With rev-vdW-DF2//r2SCAN+rVV10, we obtain for SiMeCl3 adsorbed on bare monoclinic HfO2(-111) (coverage 0.76 per nm², reacted: split into SiCH3Cl2 (on Hf and O) and Cl (on Hf), 1 Si-Cl bond opened) (remark: not checked against measurements; other products may be lower) a reactive adsorption energy from the gas (negative if exothermic) of -2.54 eV.
Calculations on a Si dangling bond back-bonded to three Si atoms near the HfSiO$_{4}$/Si(001) interface (0.6 Å into the Si from interface 1, the upper (001) face of Si against HfSiO4, total charge 0, reaction: among the atoms of Si• + HCl, a step that breaks Cl-H and forms Si-H) with r2SCAN+rVV10 (remark: one path at one site in one model; a more direct path may be much lower; not checked against measurements) yield a forward barrier of 0.09 eV.
Calculations on the gas-phase ligand exchange MoOF4 + Al(C2H5)3 → MoO(C2H5)F3 + Al(C2H5)2F with transition-state theory with Eckart tunneling on PW6B95-D3(BJ)//ωB97X-D3(BJ) (remark: not checked against measurements; overstated, as the saddle lies below the reactants) yield a log10 of the rate constant in cm³ molecule⁻¹ s⁻¹ (100 °C, high-pressure limit) of -9.6, a log10 of the rate constant in cm³ molecule⁻¹ s⁻¹ (200 °C, high-pressure limit) of -9.6, a log10 of the rate constant in cm³ molecule⁻¹ s⁻¹ (300 °C, high-pressure limit) of -9.8 and a log10 of the rate constant in cm³ molecule⁻¹ s⁻¹ (400 °C, high-pressure limit) of -10.3.
Calculations on Co on Al's site in alpha-Al2O3 (space group R-3c) (net spin 0 μB at charge 0 and 1 μB at charge -1, in a metastable form at charge -1) with HISS (remark: a lower electronic state was found; this method missed its lab check) yield a transition level above valence band (0/-1) of 4.17 eV and a transition level below conduction band (0/-1) of 5.28 eV.
With r2SCAN, we obtain for the 12 O atoms (those within 4 Å of the defect) at an O vacancy (charge +2; the missing O was bonded to 1 In, 1 Ga and 1 Zn; nearest metals Zn at 2.3 Å, In at 2.4 Å, Ga at 2.6 Å, In at 3.0 Å and In at 3.2 Å) in amorphous multicomponent oxide with In, Ga and Zn cations in a mole ratio of 2:3:1 (remark: not checked against measurements; a learned potential made the glass; includes a lasting rearrangement of the glass; without the cell's charged background, about 0.2 eV higher per unit of positive charge) a mean initial-state O 1s binding-energy shift (relative to the same atoms without the defect) of 0.09 eV.
Calculations on one impact of a neutral 25 eV Ar atom on Si(111), with one H on each top Si atom, after 5.2 exchanges per nm² of H for Br (incident along the normal, aimed at a point 0.1 Å from the highest Si atom, on a line that passes 0.11 Å from H 1.5 Å above the top and 0.10 Å from Si at the top, slab at 0 K, depths below the host's highest atom, negative above it) with r2SCAN molecular dynamics (remark: one trajectory, not a mean) yield a gain in potential energy (at 35.3 fs) of 10.21 eV, a gain in potential energy (at 47.2 fs) of 11.89 eV, a gain in potential energy (at 154.3 fs) of 17.46 eV, a gain in potential energy (at 260.7 fs) of 12.48 eV, a gain in potential energy (at 300.9 fs) of 11.44 eV and a gain in potential energy (at 357 fs) of 9.45 eV.
Calculations on AlCp adsorbed on Al-terminated NiAl(100) with rev-vdW-DF2 (remark: this method missed its lab check; an adsorbate's ring lies on the surface, and has nearly left its metal) yield a formation energy (against AlCp(g)) of -2.57 eV and a formation energy (against Al(s), CH4(g) and H2(g)) of 4.15 eV.
With LAK on r2SCAN geometries, we obtain for rutile GeO$_{2}$ (P42/mnm) containing 2.2×10²¹ cm⁻³ substitutional Mo on Ge sites (6.25% site fraction) (without spin-orbit coupling, periodic arrangement of neutral dopant atoms, undoped bulk r2SCAN cell dimensions) (remark: not checked against measurements) a calculated mean energy of the lowest majority-spin impurity band in the gap (above the valence band edge) of 0.96 eV, a calculated bottom of the lowest majority-spin impurity band in the gap (above the valence band edge) of 0.85 eV, a calculated top of the lowest majority-spin impurity band in the gap (above the valence band edge) of 1.03 eV, a filling of the lowest majority-spin impurity band in the gap of 100 %, a share on Mo of the lowest majority-spin impurity band in the gap of 79 % and a share on Mo's neighbors of the lowest majority-spin impurity band in the gap of 7 %.
With binary-encounter-Bethe (BEB) theory on G0W0 levels//ωB97X-D3(BJ), we obtain for gaseous Ru(CO)4(SMe2) (name: tetracarbonyl(dimethyl sulfide)ruthenium) (remark: not checked against measurements) an electron-impact ionization rate coefficient (Maxwellian electrons, kT = 2 eV) of 1.2e-15 m³/s, an electron-impact ionization rate coefficient (Maxwellian electrons, kT = 3 eV) of 7e-15 m³/s, an electron-impact ionization rate coefficient (Maxwellian electrons, kT = 5 eV) of 3.9e-14 m³/s and an electron-impact ionization rate coefficient (Maxwellian electrons, kT = 10 eV) of 1.9e-13 m³/s.
With ωB97X-D3(BJ), we obtain for the transition state for the gas-phase protolysis reaction SiBr$_{2}$I$_{2}$ + HI → SiBrI$_{3}$ + HBr (on the singlet potential energy surface) a magnitude of the imaginary frequency of 422 cm-1, a Br-I distance (additional bond between the two reactants) of 3.31 Å, a Br-I Mayer bond order (additional bond between the two reactants) of 0.12 and a total Hirshfeld charge on the first reactant's atoms of 0.04 e.
With HSE06, we obtain for antisite indium on the phosphorus sublattice ($\mathrm{In_{P}}$) in InP (minimum-energy configuration at every charge state) (remark: the spin is unsure) a transition level above valence band (0/-1) of 0.99 eV, a pressure coefficient of the transition level's height above the valence band (0/-1) of 3 meV/GPa and a pressure coefficient of the transition level's depth below the conduction band (0/-1) of 85 meV/GPa.
Calculations on B replacing Si at the metastable coincidence-site interface between tetragonal MoSi$_{2}$(110) and α-quartz SiO$_{2}$(0001) with O termination (most open Si site, solute density 1/1.59 nm⁻², coincidence cell 9:7, twist 19°, ε(SiO$_{2}$) = 4.4%, 4%) with r2SCAN (remark: not checked against measurements; an idealized interface, with no sites tried inside the SiO2; the partner has distorted; the clean interface may be only metastable; the host has moments that may be an artifact) yield a segregation energy from a substitutional site in bulk MoSi2 (negative if bound) of -0.26 eV.
With r2SCAN ΔSCF on r2SCAN+rVV10 geometries, we obtain for a C atom (in C5H7CuO2; bonded to 3 H and C; one of 2 alike) of the adsorbed product of the step Cu(acac)2 → Cu(acac)* + acac* on clean Al(111) surface (areal coverage of 0.91 per square nanometer) (remark: its lab check passed, but had no case like this; the product may have lower forms) a core-level C 1s binding energy (from the Fermi level, calibrated to one measured line) of 285.53 eV.
Calculations on CH$_{3}$CH$_{2}$OH* → CH$_{2}$CH$_{2}$OH* + H* on Pt(111) with harmonic transition-state theory on rev-vdW-DF2 (remark: this method missed its lab check on barriers) yield a log10 of the forward rate constant in s⁻¹ (200 °C) of 5.0, a log10 of the forward rate constant in s⁻¹ (300 °C) of 6.2, a log10 of the forward rate constant in s⁻¹ (400 °C) of 7.0, a log10 of the backward rate constant in s⁻¹ (300 °C, per site at unit coverages) of 5.4 and a log10 of the reaction probability per collision from the gas (300 °C) of -4.5.
Calculations on the etch step (*O)3Si(OCH3) + H2O(g) → (*O)3Si(OH) + CH3OH(g) (H2O replacing OCH3) on OCH$_{3}$-terminated α-cristobalite SiO$_{2}$(101) at 4.9 OCH$_{3}$ nm⁻² (computational cell spanning 1.63 nm² in the surface plane) with HSE06-D3(BJ)//r2SCAN+rVV10 (remark: not checked against measurements) yield an adsorption energy before reaction (negative if bound) of -0.42 eV, a reaction energy (from the separated reactants to the separated products) of 0.17 eV, a reaction energy (from the separated reactants to the separated products, at the best site found) of 0.08 eV, a reaction energy (from the separated reactants to the adsorbed products, before desorption) of -0.22 eV and a desorption energy of the gaseous product of 0.38 eV.
With HSE06, we obtain for boron substituting for carbon neighboring beryllium substituting for silicon ($\mathrm{B_{C}}$–$\mathrm{Be_{Si}}$) in 4H-SiC (4H polytype, charge 0, spin 1/2, on the hexagonal site of Si and the quasi-cubic site of C, about Cs symmetry, nucleus: B with 3 Si at 1.93 to 1.96 Å, part of the defect and with the most spin) (remark: this charge is never the stable one; probably depends on the cell's size) a quadrupole coupling eQVzz/h of ¹¹B of 5.25 MHz, a field-gradient asymmetry η of 0.31, a net spin on the atom (in its Voronoi cell) of 0.139 electrons, a net s spin on the atom (in its PAW sphere) of 0.004 electrons and a net p spin on the atom (in its PAW sphere) of 0.090 electrons.